First-principles data

compound; case; method; remark; result
amorphous SiO2 with an amorphous HfO2 overlayer; "O atom (bonded to 2 Si at 1.57 Å with an angle of 174°; 6.0 Å into the amorphous SiO2 from the interface) in a stack"; PBEsol ΔSCF on HSE06 geometries; "atoms' shifts narrowly missed their lab check; one small model of the interface; includes this model's interface dipole"; "O 1s CLS vs. mean BE inside a-HfO2 1.57 eV; initial-state contribution to the O 1s core-level shift relative to the mean line inside the amorphous HfO2 -0.27 eV; final-state contribution to the O 1s core-level shift relative to the mean line inside the amorphous HfO2 1.84 eV"
amorphous HfO2 between TaN(001) electrodes with 4.8 more O per nm²; "O atom (bonded to 3 Hf at 2.09 to 2.33 Å and 1 Ta at 2.10 Å; 2.0 Å into the amorphous HfO2 from the electrode's outer plane) in a stack"; LAK ΔSCF on r2SCAN geometries; "atoms' shifts narrowly missed their lab check; one small model of the interface; the stack has a lower, rebuilt form; the shift's zero is unsure by a few tenths of an eV"; ΔBE(O 1s) vs. the mean in amorphous HfO2 at 3–5.5 Å from the metal 0.00 eV